Calculations on the reaction O-H* + HfCp(NMe2)3 → O-Hf(C5H5)(NMe2)2* + HNMe2 (HfCp(NMe2)3 = (cyclopentadienyl)tris(dimethylamido)hafnium) on amorphous Ta2O5 with 4.7 OH per nm² (1.27 nm² cell) with rev-vdW-DF2//r2SCAN+rVV10 (remark: not checked against measurements; one patch of a glass that a learned potential made; the slab has a lower form) yield a ΔEr for forming the adsorbed products from the non-interacting reactants of -2.45 eV, a reaction energy from the separated reactants to the separated products of -1.63 eV, an annealed-surface reaction energy, separated reactants to separated products of -1.71 eV and an energy required to desorb the gaseous product of 0.82 eV.